1. the aqueous conversion of [TaCl2(OH)3(H2O)] (octahedral, singlet) to [TaOCl2(OH)(H2O)2] (octahedral, singlet), balanced by liquid water: ωB97M-V/SMD//B3LYP-D4 with 12 explicit outer waters and a learned potential's vibrations (remark: not checked against measurements; unsure by about 10 kJ/mol) standard Gibbs free energy change at 25 °C 5.0 kJ/mol
2. aqueous conversion of [Co(C6H5O2)(H2O)4]⁺ (octahedral, quartet, ligand bound by 1 phenolic O and 1 phenolic OH, protonated at coordinated phenolic O) to [Co(C6H5O2)(H2O)5]⁺ (octahedral, quartet, ligand bound by 1 phenolic O, protonated at phenolic O), balanced by liquid water; ligand, in any protonation state: catecholate: r²SCAN-D4/SMD//B3LYP-D4 with no outer waters (remark: not checked against measurements) standard Gibbs free energy change at 25 °C 0.0 kJ/mol
3. aqueous conversion of [Co(C2H4NO2)(H2O)4]²⁺ (octahedral, singlet, ligand bound by 1 amine N and 1 carboxyl O) to [Co(C2H4NO2)(H2O)5]²⁺ (octahedral, quintet, ligand bound by 1 carboxyl O), balanced by liquid water; ligand, in any protonation state: glycinate: r²SCAN-D4/SMD//B3LYP-D4 with no outer waters (remark: not checked against measurements) standard Gibbs free energy change at 25 °C 80.8 kJ/mol
4. aqueous conversion of [Zn(CH2N5)(OH)(H2O)2] (tetrahedral, singlet, ligand bound by 1 ring N) to [Zn(CH2N5)(OH)(H2O)3] (trigonal bipyramidal, singlet, ligand bound by 1 ring N), balanced by liquid water; ligand, in any protonation state: 5-aminotetrazolate: ωB97M-V/SMD//B3LYP-D4 with 12 explicit outer waters and a learned potential's vibrations (remark: not checked against measurements; unsure by about 10 kJ/mol) standard Gibbs free energy change at 25 °C 4.0 kJ/mol
5. aqueous conversion of [CoF(OH)(H2O)4] (octahedral, quartet) to [CoF(OH)(H2O)3] (trigonal bipyramidal, quartet), reaction balanced with liquid water: r²SCAN-D4/SMD//B3LYP-D4 with no outer waters (remark: not checked against measurements) standard Gibbs free energy change at 25 °C -2.6 kJ/mol
6. aqueous conversion of [In(C2H6O2)(H2O)5]³⁺ (octahedral, singlet, ligand bound by 1 alcohol OH, protonated at alcohol O and coordinated alcohol O) to [In(C2H6O2)(H2O)7]³⁺ (square antiprismatic, singlet, ligand bound by 1 alcohol OH, protonated at alcohol O and coordinated alcohol O), balanced by liquid water; ligand, in any protonation state: ethylene glycol: PBE0-D3(BJ)/SMD//B3LYP-D4 with no outer waters (remark: not checked against measurements) standard Gibbs free energy change at 25 °C 36.1 kJ/mol
7. the aqueous conversion of [Cu(NO3)2(H2O)4] (octahedral, doublet, ligand bound by 2 O) to [Cu(NO3)2(H2O)3] (square pyramidal, doublet, ligand bound by 2 O), balanced by liquid water; ligand, in any protonation state: nitrate: ωB97M-V/SMD//B3LYP-D4 with no outer waters (remark: not checked against measurements) standard Gibbs free energy change at 25 °C -7.1 kJ/mol
8. aqueous conversion of [CoCl5(H2O)]²⁻ (octahedral, singlet) to [CoCl5(H2O)]²⁻ (octahedral, quintet): ωB97M-V/SMD//B3LYP-D4 with no outer waters (remark: not checked against measurements; a closed shell was kept, though an open one is lower; a species may have a lower form) standard Gibbs free energy change at 25 °C 12.2 kJ/mol
9. aqueous conversion of [Sn(C2H6O7P2)(H2O)3] (roughly square pyramidal, singlet, ligand bound by 2 phosphoryl O, protonated at alcohol O and phosphoryl O ×2) to [Sn(C2H6O7P2)(H2O)] (seesaw, singlet, ligand bound by 1 alcohol OH and 2 phosphoryl O, protonated at coordinated alcohol O and phosphoryl O ×2), balanced by liquid water; ligand, in any protonation state: 1-hydroxyethane-1,1-diphosphonate: ωB97M-V/SMD//B3LYP-D4 with no outer waters (remark: not checked against measurements) standard Gibbs free energy change at 25 °C -8.2 kJ/mol
10. aqueous conversion of [Zn(HO2)(OH)(H2O)3] (distorted trigonal bipyramidal, singlet, ligand bound by 1 O, protonated at O) to [Zn(HO2)(OH)(H2O)2] (tetrahedral, singlet, ligand bound by 1 O, protonated at O), balanced by liquid water; ligand, in any protonation state: peroxide: PBE0-D3(BJ)/SMD//B3LYP-D4 with no outer waters (remark: not checked against measurements) standard Gibbs free energy change at 25 °C -7.7 kJ/mol
11. aqueous conversion of [Y(C6H5O7)(H2O)5] (dodecahedral, singlet, ligand bound by 1 alcohol OH and 2 carboxyl O, protonated at coordinated alcohol O) to [Y(C6H5O7)(H2O)6] (capped square antiprismatic, singlet, ligand bound by 1 alcohol OH and 2 carboxyl O, protonated at coordinated alcohol O), balanced by liquid water; ligand, in any protonation state: citrate: r²SCAN-D4/SMD//B3LYP-D4 with no outer waters (remark: not checked against measurements) standard Gibbs free energy change at 25 °C 13.3 kJ/mol
12. the aqueous conversion of [Al(H2P2O7)(H2O)5]⁺ (octahedral, singlet, ligand bound by 1 phosphoryl O, protonated at phosphoryl O ×2) to [Al(H2P2O7)(H2O)4]⁺ (octahedral, singlet, ligand bound by 2 phosphoryl O, protonated at phosphoryl O ×2), balanced by liquid water; ligand, in any protonation state: pyrophosphate: PBE0-D3(BJ)/SMD//B3LYP-D4 with no outer waters (remark: not checked against measurements) standard Gibbs free energy change at 25 °C -17.3 kJ/mol
13. the aqueous conversion of [LaF(OH)(H2O)6]⁺ (distorted dodecahedral, singlet) to [LaF(OH)(H2O)2]⁺ (tetrahedral, singlet), balanced by liquid water: r²SCAN-D4/SMD//B3LYP-D4 with no outer waters (remark: not checked against measurements) standard Gibbs free energy change at 25 °C 4.1 kJ/mol
14. aqueous conversion of [InF(OH)(H2O)4]⁺ (octahedral, singlet) to [InF(OH)(H2O)5]⁺ (pentagonal bipyramidal, singlet), reaction balanced with liquid water: ωB97M-V/SMD//B3LYP-D4 with no outer waters (remark: not checked against measurements) standard Gibbs free energy change at 25 °C 13.5 kJ/mol
15. the aqueous conversion of [Cu(CHO2)(H2O)2] (distorted T-shaped, singlet, ligand bound by 1 carboxyl O) to [Cu(CHO2)(H2O)] (linear, singlet, ligand bound by 1 carboxyl O), balanced by liquid water; ligand, in any protonation state: formate: r²SCAN-D4/SMD//B3LYP-D4 with no outer waters (remark: not checked against measurements) standard Gibbs free energy change at 25 °C -3.3 kJ/mol
16. the aqueous conversion of [Cu(C2H8N2)(H2O)]⁺ (distorted trigonal planar, singlet, ligand bound by 2 amine N) to [Cu(C2H8N2)(H2O)2]⁺ (tetrahedral, singlet, ligand bound by 2 amine N), balanced by liquid water; ligand, in any protonation state: ethylenediamine: PBE0-D3(BJ)/SMD//B3LYP-D4 with no outer waters (remark: not checked against measurements) standard Gibbs free energy change at 25 °C 10.9 kJ/mol
17. aqueous conversion of [Zn(H2P2O7)(H2O)4] (octahedral, singlet, ligand bound by 2 phosphoryl O, protonated at phosphoryl O ×2) to [Zn(H2P2O7)(H2O)5] (octahedral, singlet, ligand bound by 1 phosphoryl O, protonated at phosphoryl O ×2), balanced by liquid water; ligand, in any protonation state: pyrophosphate: ωB97M-V/SMD//B3LYP-D4 with no outer waters (remark: not checked against measurements) standard Gibbs free energy change at 25 °C 11.6 kJ/mol
18. aqueous conversion of [Ni(C6H5O2)(H2O)4]⁺ (octahedral, triplet, ligand bound by 1 phenolic O and 1 phenolic OH, protonated at coordinated phenolic O) to [Ni(C6H5O2)(H2O)5]⁺ (octahedral, triplet, ligand bound by 1 phenolic O, protonated at phenolic O), balanced by liquid water; ligand, in any protonation state: catecholate: PBE0-D3(BJ)/SMD//B3LYP-D4 with no outer waters (remark: not checked against measurements) standard Gibbs free energy change at 25 °C 15.3 kJ/mol
19. aqueous conversion of [Ce(OH)3(H2O)3] (distorted octahedral, doublet) to [Ce(OH)3(H2O)] (tetrahedral, doublet), reaction balanced with liquid water: r²SCAN-D4/SMD//B3LYP-D4 with no outer waters (remark: not checked against measurements; Ce's f orbital was held fixed, which can move it by several kJ/mol) standard Gibbs free energy change at 25 °C 3.2 kJ/mol
20. aqueous conversion of [In(C5H10NO2S)(H2O)4]²⁺ (capped trigonal prismatic, singlet, ligand bound by 1 amine N, 1 carboxyl O and 1 thioether S) to [In(C5H11NO2S)(OH)(H2O)4]²⁺ (octahedral, singlet, ligand bound by 1 carboxyl O, protonated at amine N), balanced by liquid water; ligand, in any protonation state: L-methioninate: ωB97M-V/SMD//B3LYP-D4 with 12 explicit outer waters and a learned potential's vibrations (remark: not checked against measurements; unsure by about 10 kJ/mol) standard Gibbs free energy change at 25 °C 9.0 kJ/mol
21. aqueous conversion of [Ru(NO3)(OH)(H2O)4] (octahedral, singlet, ligand bound by 1 O) to [Ru(NO3)(OH)(H2O)3] (octahedral, singlet, ligand bound by 2 O), balanced by liquid water; ligand, in any protonation state: nitrate: r²SCAN-D4/SMD//B3LYP-D4 with no outer waters (remark: not checked against measurements) standard Gibbs free energy change at 25 °C -1.1 kJ/mol
22. aqueous conversion of [Al(C4H4O4)(H2O)5]⁺ (octahedral, singlet, ligand bound by 1 carboxyl O) to [Al(C4H4O4)(H2O)4]⁺ (octahedral, singlet, ligand bound by 2 carboxyl O), balanced by liquid water; ligand, in any protonation state: succinate: PBE0-D3(BJ)/SMD//B3LYP-D4 with no outer waters (remark: not checked against measurements) standard Gibbs free energy change at 25 °C 8.4 kJ/mol
23. aqueous conversion of [Cu(C6H5O7)(OH)(H2O)]²⁻ (distorted square pyramidal, doublet, ligand bound by 1 alcohol OH and 2 carboxyl O, protonated at coordinated alcohol O) to [Cu(C6H5O7)(OH)(H2O)2]²⁻ (octahedral, doublet, ligand bound by 1 alcohol OH and 2 carboxyl O, protonated at coordinated alcohol O), balanced by liquid water; ligand, in any protonation state: citrate: r²SCAN-D4/SMD//B3LYP-D4 with no outer waters (remark: not checked against measurements) standard Gibbs free energy change at 25 °C 13.6 kJ/mol
24. aqueous conversion of [Co(C2H7NO)2(H2O)2]²⁺ (octahedral, quartet, ligand bound by 2 alcohol OH and 2 amine N, protonated at coordinated alcohol O ×2) to [Co(C2H7NO)2(H2O)3]²⁺ (octahedral, quartet, ligand bound by 1 alcohol OH and 2 amine N, protonated at alcohol O and coordinated alcohol O), balanced by liquid water; ligand, in any protonation state: ethanolamine: ωB97M-V/SMD//B3LYP-D4 with no outer waters (remark: not checked against measurements) standard Gibbs free energy change at 25 °C 19.9 kJ/mol